{"formula": "C6H10INO2", "sg": "P-1", "xc": "r²SCAN + spin-orbit coupling", "spin-orbit-induced spin splitting in the valence band [meV]": 0.00, "spin-splitting parameter α of the valence band [eV Å]": 0.00, "spin splitting Δ_CB [meV]": 0.00, "spin-splitting coefficient α_CB [eV Å]": 0.00}
{"formula": "Ba3Zn2", "sg": "P4/mbm", "xc": "DFT (r2SCAN)", "mean atoms-in-molecules (AIM) basin volume for Ba [Å³]": 38.4, "mean atoms-in-molecules (AIM) basin volume for Zn [Å³]": 40.8}
{"formula": "CdMn5Br12", "sg": "C2/m", "xc": "r²SCAN+U+rVV10", "b-axis hole effective mass [m0]": 1.7, "hole effective mass along the a axis [m0]": 1.7}
{"formula": "CoFeAm2O6", "sg": "P21/c", "xc": "r²SCAN+U", "formation energy [eV atom⁻¹]": -2.4}
{"formula": "ordered Li2Zr0.5Ti0.5O3", "sg": "C2", "xc": "DFT (r2SCAN)", "hole mass 8° off the c-axis [m0]": 1.2, "hole effective mass at 8° from the normal to the bc plane [m0]": 3.1, "b-axis hole effective mass [m0]": 4.0}
{"formula": "V4GaSn", "sg": "P4/mmm", "xc": "DFT (r2SCAN)", "electric field gradient (EFG) V_zz at gallium nuclei [×10²¹ V/m²]": -6.98, "(V_xx − V_yy)/V_zz at the Ga site": 0.00, "absolute value of the nuclear quadrupole coupling constant of gallium [MHz]": 28.9, "highest-frequency Ga NQR line [MHz]": 14.4, "electric field gradient (EFG) V_zz at tin nuclei [×10²¹ V/m²]": -12.1, "(V_xx − V_yy)/V_zz at the Sn site": 0.00}
{"formula": "SrCaZn2As3", "sg": "C2/m", "xc": "DFT (r2SCAN)", "mean atoms-in-molecules (AIM) basin volume for Sr [Å³]": 19.1, "mean atoms-in-molecules (AIM) basin volume for Ca [Å³]": 14.0, "mean atoms-in-molecules (AIM) basin volume for Zn [Å³]": 15.5, "mean atoms-in-molecules (AIM) basin volume for As [Å³]": 31.8}
{"formula": "MgMoO4", "sg": "I41/amd", "xc": "DFT (r2SCAN)", "energy separation ΔE to the next valence band [eV]": 0.00}
{"formula": "Ni3Ge2S2", "sg": "R-3m", "xc": "DFT (r2SCAN)", "remark": "metallic, and in good metals electrons carry most of the heat", "Pugh's ratio B/G": 2.25, "longitudinal wave speed c_L [km s⁻¹]": 4.78, "sound velocity v_T (shear mode) [km s⁻¹]": 2.53, "mean sound velocity v_m [km s⁻¹]": 2.82, "θ_Debye [K]": 345, "κ_L,min [W m-1 K-1]": 0.92}
{"formula": "Li13Si4", "sg": "Pbam", "xc": "DFT (r2SCAN)", "L*": 71, "colour parameter a*": -6, "CIELAB yellow-blue coordinate b*": 0.00, "chroma in the CIE L*a*b* colour space": 6}
{"formula": "ZrCo2Ga3", "sg": "P6/mmm", "xc": "DFT (r2SCAN)", "interband imaginary permittivity ε″ at 3 eV": 12, "interband imaginary permittivity ε″ at 5 eV": 12}
{"formula": "CoAmO3", "sg": "C2/m", "xc": "r²SCAN+U", "shortest Co–O bond length [Å]": 1.88, "shortest Am–O bond length [Å]": 2.36}